DFT results

[DFT-HSE06] Fe9Ga7O24 (P1): calculated smallest direct gap = 3.38 eV
[DFT-HSE06] Ca2Mg5Si8O22F2 (C2/m): calculated smallest direct gap = 7.06 eV
[r²SCANh] Mg4ZnSe5 (R3m): calculated smallest direct gap = 3.13 eV, volumetric mass density = 3.63 g/cm3, energy relative to competing phases = 14 meV atom⁻¹
[DFT-HSE06] NaSr4B3N6 (Im-3m): calculated smallest direct gap = 4.00 eV